trigonal Ga2AlP2As(11-20) surface (P3m1), 7.9 Å film; HSE06@PBE; ionization potential: 5.8 eV
cubic magnesium telluride (MgTe) (Fm-3m), (001) face, 17.9 Å film; PBE+D3; ionization potential: 4.9 eV